DFT results

short-circuited RhAl(110)/wurtzite AlN(0001)/RhAl(110) capacitor, 8 cation planes thick, CsCl-type RhAl strained to fit the film, abrupt single-domain model, polarized from bottom to top, with one N moved from the film's outermost layer into the electrode at the bottom interface, one per 83 Å², neutral cell, planes counted from the interface that the polarization points away from by r2SCAN+rVV10 (remark: not checked against measurements; the electrode is strained by up to 6.4%; an electrode reconstructed) => defect-induced band shift in cation layer 7 with respect to the Fermi level 0.02 eV, defect-induced band shift in cation layer 8 with respect to the Fermi level 0.02 eV
shorted MIM capacitor with a wurtzite AlN(0001) dielectric and Al(111) electrodes, 8 cation planes thick, fcc Al strained to fit the film, abrupt single-domain model, polarized from bottom to top, with one N vacancy in the layer of cation plane 7 from the bottom, one per 58 Å², neutral cell, planes counted from the interface that the polarization points away from by r2SCAN+rVV10 (remark: not checked against measurements; an electrode reconstructed) => defect-induced band shift in cation layer 7 with respect to the Fermi level -0.82 eV, defect-induced band shift in cation layer 8 with respect to the Fermi level -0.18 eV
a shorted capacitor of wurtzite AlN (0001) between W(110) electrodes, 8 cation planes thick, bcc W strained to fit the film, abrupt single-domain model, polarized from bottom to top, with one N vacancy in the layer of cation plane 3 from the bottom, one per 42 Å², neutral cell, planes counted from the interface that the polarization points away from by r2SCAN+rVV10 (remark: not checked against measurements) => defect-induced band shift in cation layer 7 with respect to the Fermi level -0.30 eV, defect-induced band shift in cation layer 8 with respect to the Fermi level -0.09 eV
a shorted capacitor of polar (Pca21) ZrO2 (001) between RhAl(110) electrodes, 8 cation planes thick, CsCl-type RhAl strained to fit the film, abrupt single-domain model, polarization counted from cubic fluorite, polarized from bottom to top, with one O moved from the film's outermost layer into the electrode at the bottom interface, one per 80 Å², neutral cell, planes counted from the interface that the polarization points away from by r2SCAN+rVV10 (remark: not checked against measurements; the moved atom left the layer that it was put in) => defect-induced band shift in cation layer 7 with respect to the Fermi level -0.03 eV, defect-induced band shift in cation layer 8 with respect to the Fermi level 0.00 eV